| compound | case | theory | remark | result |
|---|---|---|---|---|
| α-quartz SiO2(0001) with 9.7 geminal silanols per nm² | C atom (in C12H33HfN4; bonded to 2 H, N and C; C-N 1.45 Å, C-C 1.53 Å; one of 3 alike) of reacted Hf(NEtMe)4 (turned into C12H33HfN4 (with H from the slab, on O)), coverage 0.70 per nm² | r2SCAN ΔSCF on r2SCAN+rVV10 geometries | its lab check passed, but had no case like this; other products may be lower | BE(C 1s) relative to E_vac of the surface prior to adsorption (single-line experimental calibration) 290.65 eV |
| hydroxylated α-Al2O3(0001), with 15.3 bridging OH per nm² | C atom (bonded to 3 H and Al; one of 2 alike) of intact adsorbed AlMe2Cl, coverage 0.73 per nm² | PBEsol ΔSCF on r2SCAN+rVV10 geometries | its lab check passed, but had no case like this | BE(C 1s) relative to E_vac of the surface prior to adsorption (single-line experimental calibration) 287.48 eV |
| uncovered (110) face of molybdenum | C atom (in C6H18N3Ti; bonded to 3 H and N; C-N 1.46 Å; one of 5 alike) of the adsorbed product of the step Ti(NMe2)4 → Ti(NMe2)3* + NMe2*, coverage 0.89 per nm² | RPBE ΔSCF on r2SCAN+rVV10 geometries | its lab check passed, but had no case like this; the product may have lower forms | binding energy of the C 1s photoemission line (zero at the Fermi level, calibrated using one measured line) 285.61 eV |
| amorphous HfO₂ surface at a coverage of 6.7 OH per nm² | C atom (bonded to H and 2 C; one of 3 alike) of intact adsorbed pyridine, coverage 0.84 per nm² | HSE06 ΔSCF on r2SCAN+rVV10 geometries | its lab check passed, but had no case like this; one small patch, and a learned potential made the glass | BE(C 1s) relative to E_vac of the surface prior to adsorption (single-line experimental calibration) 290.04 eV |